When a bismuth dopant on a tin site (site 2 of 2) in HfNbSn2S8 (space group P3m1) (1/6 substitution) is calculated with HSE06+D3(BJ), the substitution energy E_sub is 1.84 eV.
When a tellurium dopant on a selenium site (site 5 of 5) in HfPt2SSe5 (space group P3m1) (1/20 substitution) is calculated with HSE06+D3(BJ), the substitution energy E_sub is 0.87 eV.